Simulation summary

According to HSE06@PBE, BrF3 (Cmc21) (+1% biaxial strain in the (001) plane, other dimensions held) has a computed smallest direct gap of 4.049 eV. At the HSE06@PBE level, SiGeP$_{2}$O (P2$_{1}$, #4) (+1.5% biaxial strain in the (010) plane, other dimensions held) shows a computed VBM–CBM gap of 2.10 eV. According to PBE+D3(BJ), SnReSSe$_{3}$ (P3m1, #156) (-2% biaxial strain in the (0001) plane) has a strain along the (0001) plane normal of 2.026 %. At the rev-vdW-DF2 level, NbSnS$_{4}$ (P-3m1, #164) shows a formation enthalpy of -0.80 eV per atom. According to PW91, wurtzite AlN (at 10 GPa) has a Hill shear modulus of 122.9 GPa, a VRH Young's modulus of 313.4 GPa, a stiffness matrix element C11 of 414.0 GPa, a stiffness matrix element C12 of 166.9 GPa and a stiffness matrix element C13 of 135.2 GPa. Experiment gives AlN (P63mc) at ambient pressure a shear modulus of 128 GPa (isotropic average), a C11 of 410 GPa and a C13 of 100 GPa. Experiment gives AlN (hexagonal, P63mc) at ambient pressure a Young's modulus of 345 GPa and a C12 of 140 GPa (single crystal, extracted by fitting measured SAW data, surface acoustic wave velocities). According to PET-OMat-S+D3(BJ) (machine-learned potential), SnGeSi$_{4}$O$_{12}$ (C2, #5) (at 8 GPa) has a volume of 11.4 Å³ per atom. At the CHGNet 0.3.0 (machine-learned potential) level, AgSbSn$_{2}$O$_{6}$ (R3, #146) shows a Hill shear modulus of 24.87 GPa, a VRH Young's modulus of 67.29 GPa, a stiffness matrix element C11 of 122.5 GPa, a stiffness matrix element C12 of 67.83 GPa, a stiffness matrix element C13 of 52.73 GPa and a stiffness matrix element C33 of 101.9 GPa. At the MACE-MPA-0 (machine-learned potential) level, W$_{2}$MoO$_{9}$ (Cmmm, #65) shows a volume of 15.6 Å³ per atom. At the PBEsol level, Y$_{2}$GeSiO$_{7}$ (Cm, #8) (+0.75% biaxial strain in the (010) plane) shows a computed smallest direct gap of 4.284 eV. At the PBE level, InAl$_{2}$N$_{3}$ (Cc, #9) (-1.5% biaxial strain in the (001) plane) shows a harmonic average of the effective mass of holes over crystal directions of 0.770 m0. According to optB88-vdW, Hg$_{8}$SSe$_{3}$Te$_{4}$ (C2/m, #12) has a density of states N(E) averaged over approximately E$_{F}$ ± 0.4 eV of 0.490 states/eV per atom. According to HSE06, a 2D form of HfS$_{2}$ has a computed smallest direct gap of 3.016 eV. According to PW91, Pd$_{2}$Ni$_{2}$SiGe$_{3}$ (Pm, #6) has a formation enthalpy of -0.34 eV per atom. According to PBE, AuSiAs (F-43m, #216) (on the lattice of NiSiAs) (remark: without LO-TO splitting) has an ω$_{max}$(Γ) of 296 1/cm. According to LDA, WMoTe$_{4}$ (P-6m2, #187) (+2% biaxial strain in the (0001) plane) has a harmonic average of the effective mass of holes over crystal directions of 1.197 m0. According to PBE, cubic perovskite PbTiO$_{3}$ has a lowest optical phonon frequency at Γ (imaginary shown as negative) of -183.5 1/cm. At the PBE+U level, NaFeAs$_{2}$O$_{7}$ (C2, #5) shows a maximum spin magnetic moment on a single atom of 4.350 μB. According to PW91, B4 ZnO (-2% uniaxial strain along [1-100]) has an electron effective mass of 0.16 m0. In the lab, unstrained ZnO (wurtzite, P63mc) shows an electron mass of 0.27 m_e. At the AM05 level, NbCrAlC (P-6m2, #187) (+1.6% biaxial strain in the (11-20) plane) shows a density of states N(E) averaged over approximately E$_{F}$ ± 0.2 eV of 0.703 states/eV per atom. According to PBEsol, Ca2TiZrO6 (P4/mcc) has a formation enthalpy of -3.25 eV per atom. At the HSE06@PBE level, Mo$_{4}$Se$_{5}$S$_{3}$ (Cm, #8) (+1% uniaxial strain along [010], other dimensions held) shows a computed VBM–CBM gap of 1.32 eV. At the LDA level, In$_{6}$AlP$_{4}$As$_{3}$ (R3m, #160) (+1% uniaxial strain along [0001], other dimensions held) shows an E$_{strain}$ of 1.009 meV/atom and a uniaxial stress (tension positive) of 1.247 GPa. At the PET-OMat-S (machine-learned potential) level, TiWCo$_{6}$ (P4/mmm, #123) (+0.75% biaxial strain in the (001) plane) shows an E$_{strain}$ of 1.193 meV/atom and a mean in-plane stress σ$_{∥}$ (positive = tensile) of 2.196 GPa. According to MACE-MPA-0 (machine-learned potential), HgZnOSe (P3m1) (remark: without LO-TO splitting) has an ω$_{max}$(Γ) of 338 1/cm.